rVV10 run on rhombohedral HfTi2Se6 (space group R-3, no. 148) finished: formation energy per atom = -1.14 eV atom⁻¹
BLYP run on orthorhombic Hf3Ga5 (space group Pmmm, no. 47) finished: formation energy per atom = -0.30 eV atom⁻¹
r2SCAN meta-GGA run on monoclinic NaInSe2 (space group C2, no. 5) finished: formation energy per atom = -0.98 eV atom⁻¹
r2SCAN meta-GGA run on monoclinic La5Si2O12 (space group C2/m, no. 12) finished: formation energy per atom = -3.31 eV atom⁻¹
r2SCAN meta-GGA run on orthorhombic Ag2ZnSn (space group Cmmm, no. 65) finished: formation energy per atom = 0.15 eV atom⁻¹
TM run on Ag2S3 (space group Fdd2) (remark: doubtful: it includes the strain energy of another functional's geometry) finished: formation energy per atom = 0.23 eV atom⁻¹
HSE06 hybrid DFT run on Sn2ZrS4Te2 (space group P3m1) (remark: doubtful: it includes the strain energy of another functional's geometry) finished: formation energy per atom = -0.62 eV atom⁻¹
HSE06 hybrid DFT run on trigonal ordered Ba0.5Sr0.5ZnGe (space group P-3m1, no. 164) (remark: doubtful: it includes the strain energy of another functional's geometry) finished: formation energy per atom = -0.56 eV atom⁻¹
SCAN+rVV10 run on tetragonal ordered In0.2Al0.8N (space group I-4, no. 82) (remark: doubtful: it includes the strain energy of another functional's geometry) finished: formation energy per atom = -1.38 eV atom⁻¹
MS-PBEl run on Mo2RhAl (space group Pmmm) (remark: doubtful: it includes the strain energy of another functional's geometry) finished: formation energy per atom = -0.25 eV atom⁻¹
r2SCAN+rVV10 run on trigonal CrTiAs2 (space group P-3m1, no. 164) finished: formation energy per atom = -0.75 eV atom⁻¹
DFT (PBEsol) run on orthorhombic TlCuHfSe3 (space group Cmcm, no. 63) finished: formation energy per atom = -0.85 eV atom⁻¹